Calculated properties

At the rev-vdW-DF2 level, Mo2S3Se in P3m1 (-0.8% (0001) biaxial strain) shows a lattice parameter a of 3.174 angstrom, a unit cell dimension c of 12.54 angstrom, a crystallographic density D_x of 5.571 g/cm3, a mean nearest-neighbour (NN) spacing of 2.427 angstrom, a shortest bond length from Mo to its first coordination sphere of 2.402 angstrom and a maximum first-shell Mo–neighbour separation r_max of 2.524 angstrom.